Simulation summary

Within r2SCAN meta-GGA, Hg3Zn3SeTe5 (space group P3m1) is found to have a volume of 31 Å³ per atom.
trigonal AlAs3GaIn (space group P3m1) was studied in GFN1-xTB (tight binding), where its elastic constant C44 equals 12.69 GPa, its Poisson's ratio (Hill average) equals 0.367, its Vickers hardness (empirical estimate) equals 2.664 GPa, its longitudinal speed of sound in a polycrystal equals 4.071 km/s, its transverse speed of sound in a polycrystal equals 1.867 km/s and its elastic Debye temperature equals 217.6 K.
Within r2SCAN+rVV10, tetragonal PbSe5Sn4 (space group I4/mmm) (remark: doubtful: it includes the strain energy of another functional's geometry) is found to have a formation energy of -0.5 eV per atom.
Within r2SCAN meta-GGA, orthorhombic As3Ga2In4Sb3 (space group Amm2) (external pressure of 3 GPa) is found to have a lattice constant a of 16.41 Å, a lattice constant b of 5.528 Å, a lattice constant c of 6.227 Å, a density of 6.990 g/cm³ and a mean distance to the nearest neighbour of 2.703 Å.
Within r2SCAN meta-GGA, orthorhombic Ge3O9SnZr2 (space group Cmmm) (external pressure of 12 GPa) is found to have a lattice constant a of 5.766 Å, a lattice constant b of 17.00 Å, a lattice constant c of 3.896 Å, a density of 5.765 g/cm³, a mean distance to the nearest neighbour of 2.044 Å and a mean distance from the Ge site to its 12 nearest neighbours of 2.787 Å.
Within DFT (PBEsol), cubic AlF3 (biaxial ε∥ = +1%, (001) plane) (remark: doubtful) is found to have a hole mass (harmonic mean over directions) of 2.295 m_e.
hexagonal BGaSbTi6 (space group P-6) was studied in SevenNet-0 (machine-learned potential), where its volume equals 16 Å³ per atom.
Within DFT (PBEsol), cubic HgP4Pb3V (space group P-43m) (external pressure of 2 GPa) is found to have a volume of 26 Å³ per atom.
orthorhombic LuTaYZr (space group Pmm2) (external pressure of 4 GPa) was studied in TPSS, where its density of states within about 0.2 eV of the Fermi level equals 0.965 states/eV per atom and its mean Fermi velocity equals 2.551 10⁵ m/s.
Within PET-OMAD-S (machine-learned potential), hexagonal Ag2Hg (space group P6/mmm) is found to have a volume of 18 Å³ per atom.
hexagonal As2Hf3S3 (space group P-62m) was studied in DFT-LDA, where its density of states within about 0.2 eV of the Fermi level equals 0.170 states/eV per atom.
cubic N4VZn4 (space group P-43m) (external pressure of 2.5 GPa) was studied in DFT (PBEsol), where its volume equals 11 Å³ per atom.